Calculated properties

With RPBE//rev-vdW-DF2, we obtain for the reaction Si2H6* → 2 SiH3* on Si-terminated tetragonal MoSi2(112) precovered with 3.6 (Cp) per nm² (lateral cell area: 1.65 nm²) (remark: not checked against measurements; the layer rearranges into a higher form than its reference, and a lower one may exist; the search may have missed a lower arrangement of the layer) a reaction energy for separately adsorbed reactants and products of 0.59 eV. Calculations on an O atom (of a hydroxyl; neighbours Zn at 1.99 Å (which has 4 O), Zn at 2.03 Å (4 O), Zn at 2.31 Å (5 O); H at 0.966 Å; 0.97 Å from the defect) at an O vacancy holding two H (charge +2; as one H on metal and a hydroxyl; the missing O was bonded to 4 Zn; nearest metals Zn at 1.9 Å, Zn at 1.9 Å, Zn at 2.3 Å, Zn at 2.9 Å and Zn at 3.1 Å) in amorphous GaZnO_x (Ga/Zn = 1/5) with LAK ΔSCF on r2SCAN geometries (remark: a learned potential made the glass; without the cell's charged background, about 0.2 eV higher per unit of positive charge) yield an O 1s BE shift vs. mean O BE of the defect-free film of 1.53 eV. Calculations on the complex formed by a vacant arsenic site and a gallium-on-arsenic antisite defect in zinc-blende GaAs (charge +1, atom: As with 4 Ga at 2.41 to 2.50 Å, 4.6 Å from the defect) with r²SCAN yield a net Bader charge on As in the ground state of -0.65 e and a Bader charge difference Δq of As (defective minus pristine crystal) of 0.02 e. With LDA, we obtain for polar orthorhombic (Pca21) ZrO2 ((101) film at 0% biaxial strain, uniform polarization reversal with oxygen crossing the cation planes, through Pbcm) (remark: not checked against measurements) a polarization switching barrier of 137.5 meV per formula unit and a P_s = ΔP/2 along the c axis of 66.1 μC cm⁻². With DLPNO-CCSD(T)/CBS//B3LYP-D4 plus ωB97M-V/SMD solvation with no outer waters and a literature proton hydration energy, we obtain for the aqueous equilibrium [Co(C2O4)(H2O)4]⁺ ⇌ [Co(C2O4)(OH)(H2O)3] + H⁺ (ligand, in any protonation state: oxalate) (remark: the same calculation in ωB97M-V/SMD missed its lab check; the method's mean absolute error on like measurements is 4.4 log units; a large T1 diagnostic) a pKa (25 °C) of 1.6. Calculations on an O atom (neighbours Ga at 1.82 Å (which has 4 O), In at 2.09 Å (6 O), In at 2.14 Å (6 O)) in non-crystalline In–Ga–Zn oxide with [In]:[Ga]:[Zn] = 3:2:1 (pristine, quenched model 4, 1 eV broadening, energies calibrated against the measured ZnO peak) with r2SCAN with a full core hole (remark: such values missed their lab check; a learned potential made the glass) yield an O K-edge absorption threshold (taken at a cross-section of 0.25 Mb) of 531.79 eV, a centroid energy of the O K-edge absorption spectrum between 528 and 548 eV of 538.39 eV, a 1st peak energy in O K-XANES (of 2 peaks) of 533.5 eV and an O K-edge photoabsorption peak location (no. 2 of 2) of 538.9 eV. Calculations on CoH(PF3)3* dissociation into CoH(PF3)2* and PF3* on Co(0001) with r2SCAN+rVV10//rev-vdW-DF2 (remark: the same calculation in rev-vdW-DF2 missed its lab check) yield a forward activation barrier from the adsorbed reactant of 0.56 eV. With ωB97X-D3(BJ), we obtain for the gas-phase transition state leading from Ru(C6H6) and PH3 to the oxidative-addition product RuH(C6H6)(PH2) (singlet PES) a length of the P-H bond being cleaved of 1.46 Å, a breaking-bond P-H MBO of 0.84, an incipient Ru–P bond distance of 2.14 Å, a Ru–P Mayer bond order (forming bond) of 1.15, an incipient Ru–H bond distance of 2.24 Å and a Ru–H Mayer bond order (forming bond) of 0.14.